{"formula": "In₂Pd₈Te", "sg": "P4/mmm, no. 123", "xc": "r2SCAN", "density [g/cm3]": 10.78, "E_hull (compound itself excluded from the hull) [meV/atom]": -7, "cohesive energy per atom [eV atom⁻¹]": 4.09, "Fermi-level density of states [per eV per atom]": 0.27}
{"formula": "tetragonal hafnium tetrafluoride", "xc": "r2SCAN", "density [g/cm3]": 7.11, "E_hull (compound itself excluded from the hull) [meV/atom]": -4037, "cohesive energy per atom [eV atom⁻¹]": 6.05, "observed": "HfF4 (C2/c): cohesive energy 5.97 eV per atom (heats of formation); HfF4 (monoclinic, C2/c): density 7.13 g/cm³"}
{"formula": "AcIrI", "sg": "P4/nmm", "xc": "rev-vdW-DF2", "density [g/cm3]": 9.69, "E_hull (compound itself excluded from the hull) [meV/atom]": 268, "Fermi-level density of states [per eV per atom]": 0.49}
{"formula": "MgCd4O5", "sg": "I-4", "xc": "r2SCAN", "density [g/cm3]": 6.02, "E_hull (compound itself excluded from the hull) [meV/atom]": 102, "cohesive energy per atom [eV atom⁻¹]": 3.52}
{"formula": "zincblende mercury selenide", "xc": "r²SCAN+rVV10", "density [g/cm3]": 8.00, "E_hull (compound itself excluded from the hull) [meV/atom]": 24, "cohesive energy per atom [eV atom⁻¹]": 1.95, "Fermi-level density of states [per eV per atom]": 0.007, "observed": "density 8.25 g/cm³ (300 K), cohesive energy 344 kJ/mol (heats of formation)"}
{"formula": "wurtzite indium phosphide", "xc": "r²SCAN+rVV10", "density [g/cm3]": 4.75, "E_hull (compound itself excluded from the hull) [meV/atom]": -247, "cohesive energy per atom [eV atom⁻¹]": 3.44, "observed": "InP (F-43m): cohesive energy 158.6 kcal/mol; InP (cubic, F-43m): density 4.81 g/cm³ (300 K)"}
{"formula": "ordered CuTe₀.₂₅S₀.₇₅", "sg": "Pmn2₁, no. 31", "xc": "r2SCAN", "density [g/cm3]": 5.26, "E_hull (compound itself excluded from the hull) [meV/atom]": 36, "cohesive energy per atom [eV atom⁻¹]": 3.54, "Fermi-level density of states [per eV per atom]": 0.69}
{"formula": "InV2O5", "sg": "C2/c", "xc": "r2SCAN", "density [g/cm3]": 5.55, "E_hull (compound itself excluded from the hull) [meV/atom]": 46, "cohesive energy per atom [eV atom⁻¹]": 5.61}
{"formula": "cubic pyrochlore scandium pyrogermanate", "xc": "r2SCAN", "density [g/cm3]": 5.20, "E_hull (compound itself excluded from the hull) [meV/atom]": -8, "cohesive energy per atom [eV atom⁻¹]": 6.02}
{"formula": "LaGeH", "sg": "Cmcm, no. 63", "xc": "r2SCAN", "density [g/cm3]": 6.34, "E_hull (compound itself excluded from the hull) [meV/atom]": -104, "cohesive energy per atom [eV atom⁻¹]": 4.28, "Fermi-level density of states [per eV per atom]": 0.15}
{"formula": "cesium tetraiodomercurate", "sg": "P2₁/m, no. 11", "xc": "r²SCAN+rVV10", "density [g/cm3]": 4.90, "E_hull (compound itself excluded from the hull) [meV/atom]": -5, "cohesive energy per atom [eV atom⁻¹]": 2.36}
{"formula": "zeta-Ta₄C₃", "case": "no spin", "xc": "r2SCAN", "density [g/cm3]": 14.69, "cohesive energy per atom [eV atom⁻¹]": 8.48, "Fermi-level density of states [per eV per atom]": 0.199}
{"formula": "GaCdBa₃", "sg": "Cmcm, no. 63", "xc": "r²SCAN+rVV10", "density [g/cm3]": 4.89, "E_hull (compound itself excluded from the hull) [meV/atom]": 27, "cohesive energy per atom [eV atom⁻¹]": 2.53, "Fermi-level density of states [per eV per atom]": 0.63}
{"formula": "NiFe₃", "sg": "Fm3̄m, no. 225", "xc": "r2SCAN", "density [g/cm3]": 8.10, "E_hull (compound itself excluded from the hull) [meV/atom]": 27, "cohesive energy per atom [eV atom⁻¹]": 4.70, "Fermi-level density of states [per eV per atom]": 0.69}
{"formula": "zirconium nitride", "sg": "P6₃/mmc, no. 194", "xc": "r2SCAN", "density [g/cm3]": 7.23, "E_hull (compound itself excluded from the hull) [meV/atom]": -92, "cohesive energy per atom [eV atom⁻¹]": 7.19, "Fermi-level density of states [per eV per atom]": 0.10, "observed": "ZrN (cubic, Fm-3m): cohesive energy 7.51 eV per atom (atomization energy from thermochemical data at 298 K); ZrN (rocksalt, Fm-3m): density 7.3 g/cm³ (X-ray density)"}
{"formula": "TaCuRb₂Te₄", "sg": "Fddd, no. 70", "xc": "r2SCAN", "density [g/cm3]": 5.09, "E_hull (compound itself excluded from the hull) [meV/atom]": 5, "cohesive energy per atom [eV atom⁻¹]": 3.58}